Simulation summary

Calculations on the (V_Ga + S_As) complex in GaAs (gallium(III) arsenide) (in the q = -2 charge state) with r²SCAN yield a Bader charge of As (one atom 2.8 Å from the defect's centre) of -0.51 e, a Bader charge of As (mean over 2 atoms 2.9 Å from the defect's centre) of -0.52 e, a Bader charge of Ga (mean over 3 atoms 3.0 Å from the defect's centre) of 0.78 e, a Bader charge of Ga (mean over 6 atoms 4.1 Å from the defect's centre) of 0.63 e and a Bader charge of Ga (mean over 3 atoms 5.0 Å from the defect's centre) of 0.63 e.